CdHfO₃ (R32, no. 155), neutral Cd self-interstitial, relative to the pure elements, supercell of 30 atoms by DFT (PBE) (remark: doubtful) → formation energy E_f 3.5 eV
GeSi3 (Pmn21), neutral Ge vacancy, under +1.5% of biaxial strain in the (001) plane, 32-atom cell, Si-rich by AM05 (remark: doubtful: it includes the strain energy of another functional's geometry) → formation energy E_f 3.9 eV
ScInSi2O7 (C2), neutral O vacancy (site 3 of 4), 33-atom cell, from the pure elements by DFT-LDA (remark: doubtful: it includes the strain energy of another functional's geometry) → formation energy E_f 5.9 eV
InAl₃C₃ (P6̄m2, no. 187), neutral missing C atom (4-fold site), relative to the pure elements, supercell of 28 atoms by LAK (remark: doubtful: it includes the strain energy of another functional's geometry) → formation energy E_f -0.9 eV
ordered TiSi₀.₈₇₅Ge₀.₁₂₅ (P2/m, no. 10), neutral missing Si atom (site 2 of 5), relative to the pure elements, supercell of 32 atoms by DFT-LDA (remark: doubtful: it includes the strain energy of another functional's geometry) → formation energy E_f 2.2 eV
Na₂Cu₄S₃ (C2/m, no. 12), neutral missing Na atom (13-fold site), relative to the pure elements, supercell of 36 atoms by vdW-DF-cx (remark: doubtful: it includes the strain energy of another functional's geometry) → formation energy E_f 2.2 eV
ordered MgS₀.₅Se₀.₅ (I4̄m2, no. 119), neutral Mg self-interstitial, relative to the pure elements, supercell of 32 atoms by MACE-MPA-0 (machine-learned potential) → formation energy E_f 1.8 eV
La₃YO₆ (P3m1, no. 156), neutral missing O atom (site 4 of 6), relative to the pure elements, supercell of 30 atoms by DFT (PBE) → formation energy E_f 6.6 eV
Sn₅SiGe₆ (P31m, no. 157), neutral missing Ge atom (site 3 of 3), relative to the pure elements, supercell of 36 atoms by DFT (PBE) → formation energy E_f 1.9 eV
Ge2Si3C3Sn2 (P3m1), neutral Si-on-Ge antisite (3-fold site), 30-atom cell, from the pure elements by DFT (PBEsol) → formation energy E_f -0.1 eV
HgZnSeTe (R3m, no. 160), neutral Hg-on-Se antisite, relative to the pure elements, supercell of 28 atoms by DFT (PBEsol) → formation energy E_f 2.3 eV
HfZrBr8 (P2), neutral Br interstitial, 30-atom cell, from the pure elements by r2SCAN meta-GGA (remark: doubtful: it includes the strain energy of another functional's geometry) → formation energy E_f 1.3 eV
MgHg₂Zn₃S₆ (Cm, no. 8), neutral missing S atom (site 5 of 6), relative to the pure elements, supercell of 24 atoms by DFT (PBE) → formation energy E_f 1.6 eV
ordered Mo₀.₂₅W₀.₇₅Te₂ (Pm, no. 6), neutral missing Te atom (site 4 of 8), relative to the pure elements, supercell of 24 atoms by PET-MAD-S 1.6 (machine-learned potential) (remark: doubtful: it includes the strain energy of another functional's geometry) → formation energy E_f 2.3 eV
ordered Sc₀.₅Al₀.₅N (Pna2₁, no. 33), neutral missing N atom (site 2 of 2), relative to the pure elements, supercell of 32 atoms by SevenNet-0 (machine-learned potential) → formation energy E_f 4.4 eV
Na₂PtC₂ (P3̄m1, no. 164), neutral Cu in an interstitial position, relative to the pure elements, supercell of 30 atoms by MACE-MPA-0 (machine-learned potential) → formation energy E_f 1.1 eV